Simulation summary

Task: estimate the r2SCAN+rVV10 result for a surface O atom (bonded to 2 H and In; donating an H bond to O; 0.2 Å above the adsorbate-free surface's top heavy atom) beside intact adsorbed SiHCl3 on am-InGaZnO4 with a surface OH concentration of 6.9 per nm² (coverage 0.86 per nm²) (remark: one small patch, and a learned potential made the glass; the surface is metastable, as it has a lower form; at best metastable, as a reacted form is lower; a bond of the surface opens).
Answer: d_min(O–H) 0.97 angstrom, largest bond length d(O–H) 1.00 angstrom, r(O-In) 2.23 angstrom and hydrogen-bond distance from the donated H to the O acceptor 1.71 angstrom

Q: What does r2SCAN+rVV10 give for a surface O atom (bonded to 2 H and Hf; donating 2 H bonds to O; 1.4 Å below the adsorbate-free surface's top heavy atom) beside intact adsorbed CF3COOH on am-HfO2 with a surface OH concentration of 6.7 per nm² (coverage 0.84 per nm²) (remark: one small patch, and a learned potential made the glass; at best metastable, as a reacted form is lower; a bond of the surface opens)?
A: The d_min(O–H) is 1.00 angstrom, the largest bond length d(O–H) is 1.01 angstrom, the r(O-Hf) is 2.14 angstrom and the shortest donated H-bond distance d(H···O) is 1.61 angstrom.

Task: estimate the r2SCAN+rVV10 result for a surface O atom (bonded to 2 H; accepting an H bond from O, donating an H bond to O; 0.4 Å above the adsorbate-free surface's top heavy atom) beside reacted H2O2 (split into O (on Si), OH (on Si) and H2O (with OH from the slab, with no bond to the surface)) on Si0.5Ge0.5(100) with OH and H coadsorbed at the Si and Ge sites, respectively, of every dimer, on alternate sides of the row (coverage 0.82 per nm²) (remark: one random arrangement of the alloy; other products may be lower).
Answer: d_min(O–H) 0.96 angstrom, largest bond length d(O–H) 0.97 angstrom, H···A contact length of the accepted hydrogen bond (D = O) 1.77 angstrom and hydrogen-bond distance from the donated H to the O acceptor 2.00 angstrom

Task: estimate the r2SCAN+rVV10 result for an O atom (in C6H20HfLaN3O2; bonded to 2 H and La; donating an H bond to O) of the adsorbed product of the step La-O-H* + Hf(NMe2)4 → La-O-Hf(NMe2)3* + HNMe2 (earlier: LaCp3 binds at O-H and loses Cp as CpH, then H2O replaces the grafted group's Cp with OH, releasing CpH (twice)) on silanol-terminated SiO2 (α-cristobalite, (101) face) with 4.9 single ≡Si–OH sites per nm² (coverage 0.61 per nm²) (remark: the product may have lower forms).
Answer: d_min(O–H) 0.96 angstrom, largest bond length d(O–H) 0.99 angstrom, r(O-La) 2.65 angstrom, hydrogen-bond distance from the donated H to the O acceptor 1.72 angstrom and vertical position with respect to the top non-H surface atom prior to adsorption 2.2 angstrom

Task: estimate the r2SCAN+rVV10 result for a surface O atom (bonded to 2 H and Al; donating an H bond to Cl, donating an H bond to O; level with the adsorbate-free surface's top heavy atom) beside intact adsorbed HfCl4 on OH-terminated AlN(0001) with H2O replacing OH on one in four of the top Al atoms (coverage 1.00 per nm²) (remark: the slab has an unscreened polarization field; the surface is metastable, as it has a lower form; at best metastable, as a reacted form is lower; a bond of the surface opens).
Answer: d_min(O–H) 1.00 angstrom, largest bond length d(O–H) 1.04 angstrom, r(O-Al) 1.80 angstrom, hydrogen-bond distance from the donated H to the Cl acceptor 1.96 angstrom and hydrogen-bond distance from the donated H to the O acceptor 1.51 angstrom

Task: estimate the r2SCAN+rVV10 result for an O atom (in H2O, which has no bond to the surface; bonded to 2 H; accepting an H bond from N, donating an H bond to N) of reacted H2O2 (split into H2O (with no bond to the surface) and O (on Si)) on Si(100)-(2×1), with one NH2 and one H on each dimer, and every NH2 on the same side of the row (coverage 0.85 per nm²) (remark: other products may be lower).
Answer: d_min(O–H) 0.96 angstrom, largest bond length d(O–H) 0.98 angstrom, H···A contact length of the accepted hydrogen bond (D = N) 2.06 angstrom, hydrogen-bond distance from the donated H to the N acceptor 1.91 angstrom and vertical position with respect to the top non-H surface atom prior to adsorption 1.5 angstrom

Q: What does r2SCAN+rVV10 give for a surface O atom (bonded to 2 H and Zr; donating an H bond to S; 0.4 Å above the adsorbate-free surface's top heavy atom) beside reacted PhSH (split into C6H5S (on Zr) and H (on O)) on hydroxylated monoclinic ZrO2(-111), with 4.5 bridging OH per nm² (coverage 0.75 per nm²) (remark: other products may be lower)?
A: The d_min(O–H) is 0.97 angstrom, the largest bond length d(O–H) is 1.02 angstrom, the r(O-Zr) is 2.29 angstrom and the hydrogen-bond distance from the donated H to the S acceptor is 2.03 angstrom.